## hexagonal La2O3, Al–Y defect pair (Al(La)–Y(La)), charge -1, spin 1/2, about Cs symmetry, nucleus: La with 7 O at 2.36 to 2.72 Å, 6.96 Å from the atom with the most spin
hybrid DFT (HSE06) results
remark: the isotropic part lacks core polarization
isotropic hyperfine constant a_iso of ¹³⁹La: 12.3 MHz
anisotropic ¹³⁹La hyperfine coupling constant b (A∥ = a + 2b): -0.28 MHz